At the HSE level, Bi1 Cu2 Sc2 [P4/mbm] shows a calculated band gap of 0.0 eV.
According to GGA-PBEsol, the (110) Al1 Y2 Zn1 surface [P4/mmm] (7.5 Å film) has a calculated band gap of 0.0 eV.